Calculated properties

Within r2SCAN+rVV10, triclinic C₂₂H₁₈CuLu₂N₂O₁₈ (P1̄, No. 2) is found to have a B/G of 2.04, a longitudinal sound velocity of 3.66 km/s, a shear wave velocity of 1.99 km/s, a v_m of 2.22 km/s, a θ_D of 308 K and a κ_min of 0.92 W/m-K.
CoNi3Ge2 (P-1) was studied in r²SCAN, where its magnetic moment equals 0.00 μ_B/atom.
Within r²SCAN, tetragonal KLiSe (P4/nmm, No. 129) is found to have a ⟨V_Bader⟩(K) of 22.6 Å³, a ⟨V_Bader⟩(Li) of 3.8 Å³ and a ⟨V_Bader⟩(Se) of 46.7 Å³.
monoclinic Ca₈Pd₂Pt (Cm, No. 8) was studied in r²SCAN, where its ⟨q_Bader⟩(Ca) equals 1.10 e, its ⟨q_Bader⟩(Pd) equals -2.89 e and its ⟨q_Bader⟩(Pt) equals -2.97 e.